Simulation summary

monoclinic Al1 B2 In1 N4 (Pm); r2SCAN; length of lattice vector a 4.744 Å; lattice constant b 2.894 Å; c-axis length 5.276 Å; D_calc 5.030 g/cm3; average nearest-neighbor distance 1.694 Å; angle between the a and c axes of the conventional cell 90.33 °